Computed values

a free-standing (101) film of 6 cation layers cut from rutile (P42/mnm) TiO2, 2×1 cell, with 2 HCl taken up on each face per 50 Å² cell | r2SCAN+rVV10 (remark: not checked against measurements; sensitive to the arrangement of H; the k-mesh can miss a band edge) | ionisation energy (mean of both faces): 8.11 eV | electron affinity (mean of both faces): 5.65 eV | theoretical band gap (counting any surface states): 2.5 eV
AlN(10-10), with one OH on each top Al and one H on each top N, after adsorbing 6.5 HCl per nm², 0.93 nm² cell | rev-vdW-DF2//r2SCAN+rVV10 (remark: a rebuilt layer, which a real surface needn't reach; the starting surface has a lower form) | shift of the vacuum level from the unmodified surface (against the potential deep in the slab): 0.68 eV
amorphous SiO2 with 4.1 OH per nm², tetraisopropoxohafnium adsorbed on a full inhibitor layer of bis(dimethylamino)dimethylsilane (bound by SiMe2(NMe2)2 + H* → SiC4H12N* + C2H7N; 2.1 per nm²), 1.45 nm² cell | transition-state theory on r2SCAN+rVV10 (remark: not checked against measurements; one patch of a glass that a learned potential made; the slab has a lower form; with estimated vibrations) | Arrhenius activation energy of molecular desorption (250 °C): 1.07 eV | log10 of the prefactor of molecular desorption in s⁻¹ (250 °C): 21.9 | log10 of the rate constant of molecular desorption in s⁻¹ (150 °C): 9.1 | log10 of the rate constant of molecular desorption in s⁻¹ (250 °C): 11.6
amorphous InGaZnO4, O atom (bonded to 1 In, 1 Ga and 2 Zn; 2.89 Å from the defect) at interstitial H (charge +1; as a hydroxyl; nearest metals In at 2.5 Å, Ga at 2.6 Å, Ga at 2.7 Å, Zn at 2.7 Å and In at 3.0 Å) | r2SCAN meta-GGA (remark: not checked against measurements; a learned potential made the glass; without the cell's charged background, about 0.2 eV higher per unit of positive charge; with the core hole its sign may differ) | initial-state O 1s binding-energy shift (relative to its element's mean in the defect-free film): -0.10 eV | initial-state O 1s binding-energy shift (relative to the same atom without the defect): 0.07 eV
reaction Ti(CH3CH(CH3)O)3(CH3C(CH3)O)* → Ti(CH3CH(CH3)O)3* + CH3C(CH3)O* on Si-terminated C49-TiSi2(021) (axes a < c < b) | optB88-vdW//rev-vdW-DF2 (remark: the same calculation in rev-vdW-DF2 missed its lab check; the barrier may be too low, as DFT didn't follow the whole path) | activation barrier from the adsorbed reactant: 1.36 eV
a-InGaZnO (In:Ga:Zn = 2:2:1), O atom (bonded to 2 In and 1 Ga; 3.90 Å from the defect) at interstitial H (charge -1; as H on metal; nearest metals In at 1.8 Å, Ga at 1.9 Å, Zn at 3.3 Å, In at 3.4 Å and In at 3.4 Å) | HSE06 on r2SCAN geometries (remark: such values missed their lab check; a learned potential made the glass; usually not the lowest form at this charge; includes a lasting rearrangement of the glass) | quadrupole coupling C_Q of ¹⁷O: 3.58 MHz
the reaction Ti(CH3)(NH3)Cl3* → Ti(CH3)Cl3* + NH3* on N/Ti-terminated TiN(100) | optB88-vdW//rev-vdW-DF2 (remark: this method puts whole depositions too far uphill) | reaction energy (each species adsorbed separately): 0.00 eV
heterobilayer of GaS stacked on polar α-In2Se3, 2×2 overlayer on a (√3×√3)R30° polar substrate strained to fit, octahedral side up, substrate P↓ (away from GaS) | rev-vdW-DF2 with spin-orbit coupling (remark: not checked against measurements) | valence band maximum relative to the vacuum above (at 0.62 of the way from Γ to M in the supercell's folded zone): -6.241 eV | share of the valence band maximum on layer 1 from the bottom: 34 % | share of the valence band maximum on layer 2 from the bottom: 66 % | conduction band minimum relative to the vacuum above (at Γ in the supercell's folded zone): -5.716 eV | share of the conduction band minimum on layer 1 from the bottom: 91 % | share of the conduction band minimum on layer 2 from the bottom: 9 %
zinc blende gallium(III) arsenide, Pb atom occupying a Ga lattice site (Pb(Ga)), net charge +1 e | DFT (PBEsol) (remark: from a small supercell, whose images affect the defect strongly) | on-site force constant of Pb (in any direction): 9.8 eV/Å²
amorphous In-Ga oxide (In:Ga = 1:1), O atom (neighbours In at 2.05 Å (which has 6 O), In at 2.05 Å (4 O), In at 2.14 Å (7 O), Ga at 2.25 Å (5 O); 3.05 Å from the defect) at an O vacancy (charge +1; the missing O was bonded to 3 In; nearest metals In at 2.0 Å, In at 2.0 Å, In at 2.4 Å, Ga at 3.2 Å and In at 3.5 Å) | r2SCAN meta-GGA (remark: a learned potential made the glass; this form is never the stable one in HSE06) | net s spin on the atom (in its PAW sphere): 0.006 electrons | net p spin on the atom (in its PAW sphere): 0.050 electrons
bixbyite In2O3 [Ia-3], N on O's site, in its lowest form at each charge | HSE06 hybrid DFT (remark: not checked against measurements) | transition level above valence band (0/-1): 1.93 eV | pressure coefficient of the transition level's height above the valence band (0/-1): 6 meV/GPa | pressure coefficient of the transition level's depth below the conduction band (0/-1): 32 meV/GPa
gas-phase dissociative electron attachment e⁻ + Bi(NMe2)2 → Bi(NMe2) + NMe2⁻ | PBE0-D3(BJ)//ωB97X-D3(BJ) (remark: not checked against measurements; a ground state's spin is unsure) | thermochemical threshold energy at 0 K: 0.98 eV
gas-phase conversion of TiBr4 to Ti(SiH3)Br3 via silylation by Si2H6 with release of SiH3Br | ωB97X-D3(BJ) | reaction entropy at 298 K and 1 bar: 18.4 J/(mol K) | zero-point contribution to the reaction enthalpy: 1.3 kJ/mol
M-phase (P21/c) HfO2 (001) film with 3 layers of metal ions and vacuum on both sides, nothing adsorbed on either face | r2SCAN+rVV10 (remark: not checked against measurements; it may have no barrier to the lower form; only metastable) | spacing between cation layers 1 and 2 (counted from the face with the higher vacuum level): 2.639 Å | spacing between cation layers 2 and 3 (counted from the face with the higher vacuum level): 2.612 Å
LaPdSn [Pnma], r2SCAN structure, axes b < a < c | HSE06 + Boltzmann transport with a constant mean free path (remark: the same calculation in r2SCAN missed its lab check) | ordinary weak-field Hall coefficient at 295 K (negative if electron-like) (field along a): 6.13 ×10⁻¹⁰ m³/C | ordinary weak-field Hall coefficient at 295 K (negative if electron-like) (field along b): -2.75 ×10⁻¹⁰ m³/C | ordinary weak-field Hall coefficient at 295 K (negative if electron-like) (field along c): 4.58 ×10⁻¹⁰ m³/C | ordinary weak-field Hall coefficient at 295 K (negative if electron-like) (averaged over directions): 2.65 ×10⁻¹⁰ m³/C
TaNI2(ads) → TaNI(ads) + I(ads) on ε-TaN(10-11) (N termination) | harmonic transition-state theory on optB88-vdW//rev-vdW-DF2 (remark: the same calculation in rev-vdW-DF2 missed its lab check on barriers; an earlier saddle may be higher) | log10 of the forward rate constant in s⁻¹ (200 °C): 11.1 | log10 of the forward rate constant in s⁻¹ (300 °C): 11.2 | log10 of the forward rate constant in s⁻¹ (400 °C): 11.4 | log10 of the backward rate constant in s⁻¹ (300 °C, per site at unit coverages): 10.7
the gas-phase ion-pair formation e⁻ + InCl2(NHtBu) → InCl2⁻ + NHtBu⁺ (rearranged) + e⁻ | ωB97M-V//ωB97X-D3(BJ) (remark: not checked against measurements) | thermochemical threshold energy at 0 K: 4.36 eV
amorphous Si3N4 with 4.3×10¹⁴ cm⁻² NH2 and 4.3×10¹⁴ cm⁻² NH, reaction N-H* + Hf(MeCp)2Me(OMe) → N-Hf(MeCp)2(OMe)* + CH4 (Hf(MeCp)2Me(OMe) = methoxo(methyl)bis(methylcyclopentadienyl)hafnium) at a full inhibitor layer of acetic acid (bound by AcOH + NH2* → C2H3O2* + NH3; 4.3 per nm²), supercell area 1.16 nm², p_gas = 10 Pa | transition-state theory on optB88-vdW//r2SCAN+rVV10 (remark: not checked against measurements; a spectator ligand has slipped on or left its metal; its edge-sharing tetrahedra may be unusually reactive; one patch of a glass that a learned potential made; the slab has a lower form; with estimated vibrations) | log10 of the rate constant of the reaction from the adsorbed state in s⁻¹ (250 °C): -14.1
gas-phase dissociation W(C2Me2)(CO)4 → W(CO)4 + MeC≡CMe, C2Me2: 2-butyne | ωB97M-V//ωB97X-D3(BJ) (remark: not checked against measurements) | bond dissociation energy at 0 K: 2.55 eV
H-terminated Si(110) (one H per surface Si atom), band of the antisymmetric Mo-O stretch of O bonded to Mo (one mode per cell) at the reacting site after the step Si-H* + MoO2Cl2 → Si-MoO2Cl* + HCl, 1.3 nm² per periodic cell | rev-vdW-DF2 (remark: the product may have lower forms) | mean length of the stretching bonds: 1.698 Å
O(2×1)/Mo(110) with threefold-hollow adsorption at θ_O = 0.5, O atom (bonded to C, and to Mo of the surface) of intact adsorbed tricarbonyl(1,3-cyclohexadiene)ruthenium, adsorption density 0.89 nm⁻² | r2SCAN ΔSCF on r2SCAN+rVV10 geometries (remark: not checked against measurements; at best metastable, as a reacted form is lower) | core-level O 1s binding-energy shift (relative to O bonded to C in gaseous Ru(chd)(CO)3, after adding the adsorbate-free surface's work function): -2.81 eV | initial-state part of the O 1s shift (relative to O bonded to C in gaseous Ru(chd)(CO)3, after adding the adsorbate-free surface's work function): 0.29 eV | final-state (screening) part of the O 1s shift (relative to O bonded to C in gaseous Ru(chd)(CO)3, after adding the adsorbate-free surface's work function): -3.10 eV
single N-for-O substitution in an amorphous oxide with cation composition In:Ga:Zn = 2:3:1, at an O site with original bond lengths of 1.85 and 2.02 Å (Ga–O) and 2.09 Å (In–O) | HSE06 hybrid DFT (remark: a learned potential made the glass; not checked against measurements, and a related check on crystals missed; a single hole may be bound too weakly; one site in one model; includes a lasting rearrangement of the glass) | effective correlation energy U: -0.33 eV
aqueous-phase H2O2 oxidation of the Si-Si bond in SiH(OH)-Si on a silicon (100) surface modeled by an edge of a ten-atom silicon cage with H termination, stepwise oxidation mechanism, 3 additional explicit waters, etchant concentration 1 mol/L | r2SCAN-D4/SMD//B3LYP-D4 (remark: this method missed its lab check; in ωB97M-V/SMD it lies below a neighboring minimum, so is no barrier from that side) | Gibbs energy of the first transition state relative to the separated reactants (Si-O forms and H transfer, 25 °C): 56.7 kJ/mol
gaseous MoF3(NH2), name: amidotrifluoromolybdenum | CCSD(T)//ωB97X-D3(BJ) (remark: not checked against measurements) | vertical ionization energy: 8.64 eV | adiabatic ionization energy: 8.13 eV | adiabatic electron affinity: 1.67 eV | anion vertical detachment energy: 2.59 eV
(100) germanium with a 2×1 dimer reconstruction and every dimer atom singly Br-terminated, etch step (*Ge)GeBr3 → *GeBr + GeBr2(g) (GeBr2 leaving; once the site has reacted with 2 Br2), A_cell = 1.28 nm² | HSE06-D3(BJ)//r2SCAN+rVV10 (remark: r2SCAN+rVV10 missed its lab check on barriers; includes the strain of a crowded layer) | activation barrier: 0.35 eV
polar o-ZrO2 with 3.12% of the cations replaced by Mn and 1.56% of the O sites left vacant as compensation, cell relaxed to zero stress, single Zr31MnO63 SQS, all units switched together through Pbcm, oxygen penetrating the cation planes | r2SCAN+rVV10 | mean travel of the anions relative to the cations: 0.700 Å | effective charge of an anion over its travel: -2.00 e
the reaction Ru(cod)(CO)3(g) + 19 O3(g) → Ru(s) + 11 CO2(g) + 6 H2(g) + 19 O2(g), cod: 1,5-cyclooctadiene | rev-vdW-DF2 (remark: this method missed its lab check, putting depositions too far uphill) | electronic reaction energy: -63.08 eV | reaction free energy with each gas at 1 bar (200 °C): -74.20 eV | reaction free energy with each gas at 1 bar (300 °C): -76.36 eV | reaction free energy with each gas at 1 bar (400 °C): -78.49 eV
the reactant complex of the gas-phase abstraction RhH(CO)4 + OH → Rh(CO)4 + H2O, doublet | PW6B95-D3(BJ)//ωB97X-D3(BJ) (remark: not checked against measurements) | enthalpy at 298 K relative to the separated reactants: -49.2 kJ/mol
C incorporated on the Si sublattice where Si-terminated CoSi2(111) meets Ru(0001) in a coincidence lattice, one solute atom per 0.86 nm², with Ru strained 2% and 2% to fit a 7:13 surface-cell match at 5.2° rotation | DFT (PBEsol) (remark: the same calculation in r2SCAN missed its lab check; an idealized interface, with no sites tried inside the Ru; the conductor would break within itself first) | Rice-Wang change in the work of separation per solute atom (negative if embrittling) (solute on the CoSi2 fracture surface): 0.45 eV
gas-phase formation of HfHCl3 and SiH3SiH2Cl from HfCl4 and Si2H6 via ligand exchange | PBE0-D3(BJ)//ωB97X-D3(BJ) (remark: not checked against measurements; the saddle lies below the separated products) | activation enthalpy at 298 K (from separated reactants, singlet path): 101.5 kJ/mol
a-InGaZnO (In:Ga:Zn = 1:3:6), Ga atom (with a share of the trapped electrons; neighbours O at 1.97, 1.97 and 1.98 Å; H at 1.88 Å; nearest metal Zn at 2.37 Å; 1.82 Å from the defect) at an O vacancy holding one H (charge -1; as H on metal; the missing O was bonded to 2 Ga and 1 Zn; nearest metals Ga at 1.8 Å, Zn at 2.0 Å, Ga at 2.4 Å, Zn at 2.5 Å and Zn at 3.1 Å) | r2SCAN meta-GGA (remark: not checked against measurements; a learned potential made the glass; it may ionize in a larger cell; metals trap two of the electrons, and in HSE06 such forms are almost never as stable as charge +1; without the cell's charged background, about 0.2 eV higher per unit of positive charge; with the core hole its sign may differ) | initial-state Ga 1s binding-energy shift (relative to its element's mean in the defect-free film): -0.24 eV | initial-state Ga 1s binding-energy shift (relative to the same atom without the defect): -0.24 eV
bare Ir(111) slab, Si atom (bonded to H and 3 Cl, and to Ir of the surface) of intact adsorbed SiHCl3, adsorption density 0.98 nm⁻² | PBEsol ΔSCF on r2SCAN+rVV10 geometries (remark: not checked against measurements; partly dissociated, with a bond stretched by over 18%; at best metastable, as a reacted form is lower) | core-level Si 2p3/2 binding-energy shift (relative to Si bonded to H and 3 Cl in gaseous SiHCl3, after adding the adsorbate-free surface's work function): -2.81 eV